crystal, space group, system, functional, remark, result
clean molybdenum (110) surface, -, "reaction Mo(CO)6 → Mo(CO)5* + CO* at a full inhibitor layer of ethanethiol (bound by EtSH → C2H5S* + ½ H2; 5.9 per nm²), less one molecule per cell,, in-plane cell area 1.54 nm²", r2SCAN+rVV10, "not checked against measurements; from a constrained structure, not a true saddle; the inhibitors move aside, over an unknown barrier; the top may be a constrained point on the way into the layer", "ΔE‡ relative to the separated reactants 1.10 eV; TS energy on the inhibited surface relative to that on the uninhibited surface, each at its best site 6.41 eV"
InGaZnO4, P2/m, "Sn on In's site next to a vacancy of Ga, Ga and Zn ordered in rows, charge -2, on the In site with 6 O at 2.17 to 2.23 Å, atom: O with 1 Ga at 1.81 Å and 2 Zn at 1.89 to 2.00 Å, 2.2 Å from the defect", r2SCAN ΔSCF, such values missed their lab check, oxygen 1s core-electron binding energy minus its value at the same site in the defect-free lattice -1.82 eV; O 1s core-level binding energy shift relative to the average over O sites in the perfect crystal -1.55 eV; initial-state contribution to the O 1s core-level shift relative to the same site in the perfect crystal -1.84 eV; final-state relaxation contribution to the O 1s BE shift from the perfect-lattice value at the same site 0.02 eV
clean cobalt (0001) surface, -, "reaction C6H6N* + H2O → aniline + OH* at a full inhibitor layer of aniline (bound by aniline → C6H6N* + ½ H2; 2.0 per nm²), in-plane cell area 1.47 nm²", r2SCAN+rVV10, an unconfirmed saddle; the reference surface isn't in its lowest form; the saddle covers only part of the step; the top comes before the co-reactant splits, lower bound on ν_imag of the transition state 46 cm⁻¹
amorphous SiO2 surface bearing 4.1 OH groups per nm², -, "reaction O-H* + Mo(PhEt)2 → O-Mo(PhEt)(PhEt·H)* (Mo(PhEt)2 = bis(ethylbenzene)molybdenum) at a full inhibitor layer of (dimethylamino)trimethylsilane (bound by SiMe3(NMe2) + H* → SiC3H9* + C2H7N; 2.8 per nm²), less one molecule per cell,, 1.45 nm² supercell, gas pressure 10 Pa", transition-state theory on optB88-vdW//r2SCAN+rVV10, "not checked against measurements; a spectator ligand has slipped on or left its metal; from a constrained structure, not a true saddle; one patch of a glass that a learned potential made; the slab has a lower form; with estimated vibrations", "common logarithm of the net per-site reaction rate in s⁻¹ at 150 °C, competition from other reactions ignored -18.0; common logarithm of the net per-site reaction rate in s⁻¹ at 250 °C, competition from other reactions ignored -14.9; common logarithm of the net per-site reaction rate in s⁻¹ at 350 °C, competition from other reactions ignored -13.6"
the gas-phase ligand exchange AlCl3 + AlH(CH3)2 → AlHCl2 + Al(CH3)2Cl, -, -, ωB97X-D3(BJ), -, ΔS_rxn at 298 K and 1 bar 7.4 J/(mol K); ΔZPE of reaction 1.6 kJ/mol
wurtzite AlN doped with 37.5% Sc on the cation sites, -, "stress-free, Al30Sc18N48 SQS supercell, one configuration", r²SCAN, -, open-circuit longitudinal sound velocity along the c axis 8.58 km/s
two-atom system of uncharged K and Sn in free space, -, "lowest electronic state found, relative to the separated-atom limit", scalar-relativistic Hartree-Fock, not checked against measurements, interaction energy at a separation of 0.6 Å 1000.6 eV; interaction energy at a separation of 0.7 Å 590.3 eV; interaction energy at a separation of 0.8 Å 365.3 eV; interaction energy at a separation of 0.9 Å 238.8 eV; interaction energy at a separation of 1 Å 162.3 eV; interaction energy at a separation of 1.1 Å 112.9 eV
gaseous GeF4(PH3), -, name: tetrafluoro(phosphine)germanium, ωB97X-D3(BJ), -, Ge–F distance (center to ligand) 1.727 Å; distance between Ge and P 2.602 Å; smallest angle between two Ge–F bonds at the same Ge atom 99 deg; maximum bond angle θ(F-Ge-F) 118 deg; θ_min(F–Ge–P) 81 deg; max. bond angle F-Ge-P 180 deg
glassy In2O3, -, "O atom (neighbours In at 2.08 Å (which has 5 O), In at 2.13 Å (5 O), In at 2.38 Å (6 O), In at 2.64 Å (6 O); 3.89 Å from the defect) at an O vacancy (charge 0; the missing O was bonded to 4 In; nearest metals In at 1.8 Å, In at 2.2 Å, In at 2.9 Å, In at 3.0 Å and In at 3.1 Å), broadening width 1 eV, energies corrected to reproduce the experimental peak in ZnO", r2SCAN with a full core hole, such values missed their lab check; a learned potential made the glass; it may ionize in a larger cell; includes a lasting rearrangement of the glass, O K-edge XANES onset energy at σ = 0.25 Mb 530.83 eV; O K-edge XAS centroid (528–548 eV) 538.17 eV; O K-edge XAS peak position (1st of 4 peaks) 532.5 eV; O K-edge NEXAFS peak energy (2nd peak out of 4) 537.7 eV; O K-edge XANES peak position (peak 3 of 4) 540.0 eV; photon energy of the 4th of 4 absorption maxima at the oxygen K edge 543.4 eV
bare RuAl(110), -, "C atom (bonded to 3 H and N; C-N 1.47 Å; one of 6 alike) of intact adsorbed Ti(NMe2)4, coverage 1.00 per nm²", PBEsol ΔSCF on r2SCAN+rVV10 geometries, not checked against measurements, "C 1s core-level shift (CLS) from C bonded to 3 H and one N in an isolated TDMAT molecule, referred to the vacuum level by adding the adsorbate-free slab's work function -0.70 eV"
"In-Ga-Zn oxide (amorphous, 2:1:3 metal atomic ratio)", -, "Ga atom (bonded to 3 O; to 4 O without the defect; 1.34 Å from the defect) at an O vacancy holding one H (charge -1; as H on metal; the missing O was bonded to 1 In, 2 Ga and 1 Zn; nearest metals Ga at 1.3 Å, In at 1.7 Å, Zn at 2.7 Å, Ga at 3.1 Å and Zn at 3.3 Å)", r²SCAN, "not checked against measurements; a learned potential made the glass; metals trap two of the electrons, and in HSE06 such forms are almost never as stable as charge +1; without the cell's charged background, about 0.2 eV higher per unit of positive charge; with the core hole its sign may differ", "Ga 1s binding energy shift in the initial-state approximation, relative to the Ga mean in the pristine film 0.26 eV; Ga 1s BE shift (initial state only, same atom, defective minus pristine) 0.11 eV"
SiHOH* → SiOH* + H* on W(110), -, -, harmonic transition-state theory on rev-vdW-DF2, this method missed its lab check on barriers, "log10 k_fwd (s⁻¹) at 200 °C 12.9; log10 k_fwd (s⁻¹) at 300 °C 12.9; log10 k_fwd (s⁻¹) at 400 °C 12.9; log₁₀(k_−1/s⁻¹), reverse step, per site with θ = 1 for each reacting adsorbate, T = 300 °C 9.3"